crystal; system; method; remark; result
RuO(dmpd) adsorbed on Ru(10-11); dmpd: 2,4-dimethylpentadienyl; rev-vdW-DF2; -; "sum of net atomic Bader charges over the adsorbate -0.89 e; ΔΦ upon adsorption (1 adsorbate per 0.93 nm²) -1.10 eV; highest harmonic wavenumber of the adsorbate 3098 cm⁻¹"
CH3CH(CH3)OH adsorbed on Mo(110) precovered with 1.7 PhEt per nm²; 1.75 nm² cell, PhEt: ethylbenzene; rev-vdW-DF2; the search may have missed a lower arrangement of the layer; "sum of net atomic Bader charges over the adsorbate -0.10 e; work function shift upon adsorption -0.21 eV; highest harmonic wavenumber of the adsorbate 3213 cm⁻¹"